Calculated properties

CaPt7Sb2P2 (I4/mmm, no. 139), Pb_Sb, 1 in 4; HSE06 hybrid DFT; density of states within about 0.4 eV of the Fermi level: 0.296 states/eV per atom
Hf2InC MAX phase (P63/mmc), neutral C vacancy, 32-atom cell, from the pure elements; DFT (PBEsol); defect formation energy: 3.53 eV
germanium disulfide (GeS2) (P4_2/nmc, no. 137); rev-vdW-DF2; median energy of the optical transitions: 5.437 eV
FrZnI3 (Cmc2_1, no. 36), (010) face, 7.4 Å film; r2SCAN meta-GGA; electron affinity: 2.32 eV
Mg2CdSe3 (Cc, no. 9); HSE06 hybrid DFT; hole mass (harmonic mean over directions): 0.467 m_e
MnFe6Al5, (010) film, about 12 Å thick ({110} on the underlying cubic axes), with Ga for the outermost Al; DFT-LDA; work function: 4.82 eV
HfBi2Sb (Cmc21); PET-OMat-S (machine-learned potential); transverse speed of sound in a polycrystal: 1.611 km/s; elastic Debye temperature: 178.5 K
In5PAs2Sb2 (Imm2, no. 44), (100) face, 8.8 Å film; DFT-LDA; calculated band gap: 0.81 eV